Computed values

LAK on r2SCAN geometries run on underdense amorphous InGaZnO4 of density 5.24 g/cm³, In atom (bonded to 6 O; 3.83 Å from the defect) (the lower in coupling of 2 such) at an O vacancy holding one H (charge +1; as H on metal; the missing O was bonded to 2 In and 1 Zn; nearest metals In at 2.0 Å, In at 2.1 Å, Zn at 2.2 Å, Zn at 3.1 Å and Ga at 3.2 Å) (remark: such values missed their lab check, which had only other elements; a learned potential made the glass; the sign means little, as η is near 1) finished: ¹¹⁵In quadrupolar coupling constant C_Q = -82 MHz
HSE06 on r2SCAN geometries run on amorphous InGaZnO_x (In/Ga/Zn molar ratio 3/1/2), In atom (bonded to 6 O at 2.09 to 2.31 Å), melt-quench model no. 1, without defects (remark: such values missed their lab check, which had only other elements; a learned potential made the glass) finished: ¹¹⁵In quadrupolar coupling constant C_Q = 219 MHz